Simulation summary

We ran r²SCAN on W at an Al site of the [1-10] Σ3 (112) symmetric tilt grain boundary in ordered L1_2 Al3Sc (Al substitutional site, 2.8 Å off the boundary plane, 1 solute/1.64 nm²) (remark: not checked against measurements) and found that its ΔE_seg from a substitutional site in bulk Al3Sc (negative = attractive) is -0.16 eV.